rev-vdW-DF2 predicts that CH₂C(N)N(ads) on NiSi(111) with Ni/Si termination has a closest C(ads)–Si(surf) contact of 1.95 Å, a closest N(ads)–Si(surf) contact of 1.78 Å, a closest N(ads)–Ni(surf) contact of 1.95 Å, a longest C-H bond length in the adsorbate of 1.10 Å, an adsorbate C–C bond length of 1.47 Å and a longest C-N bond length in the adsorbate of 1.38 Å. rev-vdW-DF2 predicts that CH2 adsorbed on Si-terminated NiSi2(111) has a closest C(ads)–Si(surf) contact of 1.82 Å, a closest C(ads)–Ni(surf) contact of 2.12 Å and an adsorbate C–H bond length of 1.10 Å. rev-vdW-DF2 predicts that cyclo[CCH2CCHCHCHCHCH] adsorbed on Si-terminated PtSi(011) (axes b < a < c) has a closest C(ads)–Si(surf) contact of 1.86 Å and a longest carbon-carbon bond length in the adsorbate of 1.52 Å. rev-vdW-DF2 gives CH3CH(CH3)NCHC adsorbed on Si-terminated CoSi2(111) a closest C(ads)–Si(surf) contact of 1.81 Å, a closest C(ads)–Co(surf) contact of 1.92 Å, a closest N(ads)–Si(surf) contact of 1.80 Å, a longest carbon-carbon bond length in the adsorbate of 1.53 Å and a longest C-N bond length in the adsorbate of 1.48 Å. rev-vdW-DF2 gives adsorbed CH₃CHCH on the Si termination of C49-TiSi₂(021) (indexed with a < c < b) a closest C(ads)–Si(surf) contact of 1.86 Å, a closest C(ads)–Ti(surf) contact of 2.45 Å, a longest C-H bond length in the adsorbate of 1.10 Å and a longest carbon-carbon bond length in the adsorbate of 1.50 Å. rev-vdW-DF2 gives the ring species cyclo[CH₂CH₂CH₂CH₂CH₂CH₂CH₂CH] adsorbed on Si-terminated IrSi(011), axes ordered b < a < c a closest C(ads)–Si(surf) contact of 1.92 Å and a longest carbon-carbon bond length in the adsorbate of 1.55 Å. rev-vdW-DF2 predicts that surface-adsorbed cyclo-CH₂CH₂CH₂CHCH on Si-terminated, (101̄1)-oriented hexagonal MoSi₂ has a closest C(ads)–Si(surf) contact of 1.92 Å and a longest carbon-carbon bond length in the adsorbate of 1.56 Å. rev-vdW-DF2 gives CH3NCH2 adsorbed on Si-terminated ZrSi2(021) (axes c < a < b) a closest C(ads)–Si(surf) contact of 1.95 Å, a closest N(ads)–Si(surf) contact of 1.90 Å, a closest N(ads)–Zr(surf) contact of 2.42 Å, a longest C-H bond length in the adsorbate of 1.11 Å and a longest C-N bond length in the adsorbate of 1.49 Å. rev-vdW-DF2 gives CH3CH2C adsorbed on Si-terminated TaSi2(10-12) a closest C(ads)–Si(surf) contact of 1.85 Å, a closest C(ads)–Ta(surf) contact of 2.27 Å, an adsorbate C–C bond length of 1.53 Å and a longest C-H bond length in the adsorbate of 1.11 Å. rev-vdW-DF2 predicts that CH₃CHCHC(ads) on CoSi(100) with Co/Si termination has a closest C(ads)–Si(surf) contact of 1.84 Å, a closest C(ads)–Co(surf) contact of 2.15 Å, a longest carbon-carbon bond length in the adsorbate of 1.51 Å and a longest C-H bond length in the adsorbate of 1.10 Å.